Simulation summary

With DFT-PBEsol, we obtain for phosphorus replacing germanium (next to 4 Ge) in Ge$_{3}$Si (space group Pmm2) (1 in 24) a calculated occupied-unoccupied gap of 0.000 eV.
With DFT (LDA), we obtain for Mo8Cr4S8AsSe15 (space group P3m1) a calculated occupied-unoccupied gap of 0.000 eV.
With hybrid DFT (HSE06), we obtain for cerium replacing lanthanum in Mg$_{2}$LaNbN$_{4}$ (space group Pmn2$_{1}$) (1 in 4) a calculated occupied-unoccupied gap of 1.959 eV, a net spin magnetisation per cell of 1 Bohr magnetons and a maximum local spin moment of 0.961 Bohr magnetons.
With OFR2, we obtain for silver replacing potassium in KCuS (space group P6$_{3}$/mmc) (1 in 8) a calculated occupied-unoccupied gap of 0.092 eV.
With DFT (r2SCAN), we obtain for tantalum replacing thorium in ThPbI$_{5}$Br (space group Cc) (1 in 4) a calculated occupied-unoccupied gap of 0.556 eV.
Calculations on Ba$_{4}$Sr$_{2}$O$_{5}$N (space group P1) (middle pair) with DFT (r2SCAN) yield a calculated occupied-unoccupied gap of 0.653 eV.
Calculations on Li2FeBr4 (space group Cmmm) with hybrid DFT (HSE06) yield a calculated occupied-unoccupied gap of 3.327 eV and a maximum local spin moment of 3.699 Bohr magnetons.
With SCAN+rVV10, we obtain for a neutral phosphorus antisite on the arsenic site in Sr$_{2}$Au$_{2}$PAs (space group P$\bar{6}$m2) (24-atom cell) a calculated occupied-unoccupied gap of 0.000 eV.
With r²SCAN+D3(BJ), we obtain for the neutral phosphorus self-interstitial in alpha-SrGeP$_{2}$O$_{8}$ (48-atom cell) a calculated occupied-unoccupied gap of 1.534 eV.
Calculations on selenium replacing vanadium in CaV$_{2}$O$_{6}$ (calcium metavanadate) (space group C2/m) (1 in 6) with GW (G0W0 from r²SCAN) yield a calculated occupied-unoccupied gap of 1.889 eV.
With HSE06+D3(BJ), we obtain for a neutral bromine vacancy defect (site 2 of 2) in TiBr$_{2}$ (titanium dibromide) (space group C2/m) (36-atom cell) a calculated occupied-unoccupied gap of 0.920 eV, a net spin magnetisation per cell of 1 Bohr magnetons and a maximum local spin moment of 1.449 Bohr magnetons.
With hybrid DFT (HSE06), we obtain for Pb substituting for Ga (site 1 of 4) in InGa4BP6 (space group P1) (1 in 8) a calculated occupied-unoccupied gap of 0.000 eV.
Calculations on a neutral Li vacancy in LiBH4 (space group Ama2) (48-atom cell) with DFT-PBEsol yield a calculated occupied-unoccupied gap of 0.000 eV.
Calculations on C substituting for N (6-fold site) in Mg5ZnN4 (space group Pmmn) (1 in 16) with DFT (LDA) yield a calculated occupied-unoccupied gap of 0.091 eV.
With hybrid DFT (HSE06), we obtain for a neutral palladium antisite on the scandium site in ScPdP (space group Pnma) (24-atom cell) a calculated occupied-unoccupied gap of 0.000 eV.
Calculations on a neutral silicon vacancy defect (site 3 of 6) in GeSi$_{3}$ (space group P3m1) (32-atom cell) with GFN1-xTB (tight binding) yield a calculated occupied-unoccupied gap of 0.000 eV.
With PBEsol+D3(BJ), we obtain for I substituting for Te (next to 4 Hg) in CdHgSeTe (space group P-4m2) (1 in 8) a calculated occupied-unoccupied gap of 0.000 eV.
Calculations on the neutral aluminum self-interstitial in Al$_{2}$SnWO$_{8}$ (space group Cm) (36-atom cell) with r²SCAN0 yield a calculated occupied-unoccupied gap of 2.067 eV, a net spin magnetisation per cell of 1 Bohr magnetons and a maximum local spin moment of 0.285 Bohr magnetons.
With PBEsol+D3(BJ), we obtain for Bi substituting for S in orthorhombic SiS2 (space group Ibam) (1 in 32) a calculated occupied-unoccupied gap of 0.654 eV.
With hybrid DFT (HSE06), we obtain for cadmium replacing silver (site 2 of 2) in Sc$_{3}$PdAg$_{3}$O$_{8}$ (space group C2/m) (1 in 6) a calculated occupied-unoccupied gap of 0.000 eV, a net spin magnetisation per cell of 1 Bohr magnetons and a maximum local spin moment of 0.339 Bohr magnetons.
Calculations on a neutral arsenic vacancy defect (next to 2 Ga and 2 In) in InGa$_{2}$Al$_{3}$As$_{6}$ (space group Pmm2) (24-atom cell) with SOGGA yield a calculated occupied-unoccupied gap of 0.000 eV.
Calculations on thallium replacing mercury in tiemannite (mercury selenide) (1 in 16) with DFT (r2SCAN) yield a calculated occupied-unoccupied gap of 0.000 eV.
Calculations on As substituting for N (next to 4 Al) in Ga2Al3N4P (space group I-4m2) (25% As) with hybrid DFT (HSE06) yield a calculated occupied-unoccupied gap of 0.000 eV.
Calculations on carbon replacing phosphorus (site 2 of 2) in Al$_{7}$P$_{2}$As$_{3}$Sb$_{2}$ (space group R3m) (1 in 8) with DFT-PBEsol (remark: doubtful: the moment doesn't fit the electron count, so bands are partly filled on this k-mesh) yield a calculated occupied-unoccupied gap of 0.000 eV.